Simulation summary

We ran r²SCAN on HSE06 geometries on substitutional Au on the Zr site in monoclinic O2Zr (P21/c) (charge 0, spin 1/2, about C1 symmetry, nucleus: Zr with 7 O at 2.06 to 2.25 Å, 4.77 Å from the atom with the most spin) (remark: this charge is never the stable one; the isotropic part is numerically unsure by about 3 MHz; the isotropic part lacks core polarization; in a test radical the isotropic part was over 25% off the all-electron value) and found that its ⁹¹Zr isotropic hyperfine coupling constant is -3.05 MHz.